Compound  Space group  System  Functional  Remark  Result
*Al(C2H5)2(CH3O) → *Al(C2H5)2 + *CH3O on the Al-terminated (110) facet of Al3Ta  -  -  optB88-vdW//rev-vdW-DF2  this method puts whole depositions too far uphill  ΔE_rxn (species adsorbed separately) 0.57 eV
fluorine substituting for oxygen in amorphous indium gallium zinc oxide (In:Ga:Zn = 3:1:2)  -  Fermi energy set to the CBM, with respect to ½F2 and ½O2  HISS  a learned potential made the glass; not checked against measurements; some sites trap no further electrons  std. dev. of formation energy over sites, q = +1 0.39 eV
H3PO4-promoted Si–O hydrolysis in water of Si(OSiH3)(CH3)2-OSiH3 (a cluster model of low-k organosilicate glass)  -  direct mechanism with no adduct intermediate, 3 additional explicit waters, etchant concentration 1 mol/L  B3LYP-D4/C-PCM  this method missed its lab check  ΔG(lower → upper point) at T = 25 °C using the barrier-determining pair from ωB97M-V 103.6 kJ/mol
ZrO2 glass  -  one N2 molecule  rev-vdW-DF2 on r²SCAN+rVV10 geometries  not checked against measurements; a learned potential made the glass; for the intact gas, which may also react with the glass; in some cells one of the path's saddles is unconfirmed, so the barrier may be too low, or a lower path may be missing  energy barrier for permeation from the gas phase to the highest saddle point on the most favourable path through the glass, median across 5 simulation cells 4.74 eV; median diffusion barrier over 5 cells (highest point on the lowest-barrier path through the glass, relative to the lowest-energy site) 3.54 eV
the gas-phase dissociative electron attachment e⁻ + RuCl2(CO)4 → RuCl(CO)4⁻ + Cl  -  -  r²SCAN-D4//ωB97X-D3(BJ)  not checked against measurements  reaction threshold energy from thermochemistry at 0 K 0.18 eV
cubic gold (Au)  No. 225  suspended 0.47 nm diameter [100]-oriented nanowire, longitudinal transport at 300 K, 4 atoms per period  PBEsol + non-self-consistent spin-orbit coupling on rescaled r²SCAN geometries  not checked against measurements  ballistic quantum conductance at ΔEF = -0.2 eV 2.26 G₀; ballistic quantum conductance at ΔEF = -0.1 eV 2.94 G₀; ballistic quantum conductance at ΔEF = +0.1 eV 3.00 G₀; ballistic quantum conductance at ΔEF = +0.2 eV 3.02 G₀
gaseous CaF2  -  name: calcium difluoride  binary-encounter-Bethe (BEB) theory on Hartree-Fock orbitals with an ωB97M-V threshold  not checked against measurements  total ionization cross section at an incident electron energy of 12 eV 0.00577 Å²; total ionization cross section at an incident electron energy of 15 eV 0.478 Å²; total ionization cross section at an incident electron energy of 20 eV 1.59 Å²; total ionization cross section at an incident electron energy of 30 eV 3.14 Å²; total ionization cross section at an incident electron energy of 50 eV 4.57 Å²; total ionization cross section at an incident electron energy of 70 eV 5.10 Å²
gas-phase dissociation TaF5(SMe2) → TaF5 + Me2S  -  -  B2GP-PLYP-D3(BJ)//ωB97X-D3(BJ)  not checked against measurements  BDE at 0 K 1.09 eV
O in place of one Si atom in the top plane of the Co/Si-terminated CoSi(100) surface  -  O relaxes off the site  RPBE on rescaled rev-vdW-DF2 geometries  the same calculation in rev-vdW-DF2 missed its lab check on pure metals  E_seg (vs. equivalent site 4.4 Å deep, negative when this site is preferred) -1.93 eV
the gas-phase reaction PCl3 + NH3 → PCl2(NH2) + HCl  -  -  transition-state theory on PBE0-D3(BJ)  not checked against measurements; the barrier from the reactants' complex may be much higher  base-10 logarithm of the per-molecule reaction rate in s⁻¹ at 200 °C and p(co-reactant) = 100 Pa -0.7; base-10 logarithm of the per-molecule reaction rate in s⁻¹ at 300 °C and p(co-reactant) = 100 Pa -0.1; base-10 logarithm of the per-molecule reaction rate in s⁻¹ at 400 °C and p(co-reactant) = 100 Pa 0.3
gas-phase reaction Si(CF3)Cl3 → SiCl3 + CF3  -  -  ωB97M(2)//PBE0-D3(BJ)  -  bond dissociation enthalpy at 298 K 358.2 kJ/mol
surface reaction CH3OH_ads → CH3O_ads + H_ads on single-crystal W(110)  -  -  rev-vdW-DF2  not checked against measurements  ΔE_rxn (species adsorbed separately) -1.48 eV